Computed values

Calculations on the recoil ejection of H2O from the surface of a-SiO$_{2}$ with OH (reconstructed) + 1.4 HCl nm⁻² (kick along the outward normal to the group H2O as a whole, which has no covalent bonds to the surface and whose O lies 2.30 Å below the highest atom, 1.45 nm² cell at 0 K, one trajectory after a recoil of 1.096 eV) with r2SCAN molecular dynamics (remark: may be off, as the trajectory didn't conserve energy well; a learned potential made the glass) yield an upward displacement of the H$_{2}$O after 128.91 fs of 3.51 Å and an upward displacement of the H$_{2}$O after 155.91 fs of 4.02 Å.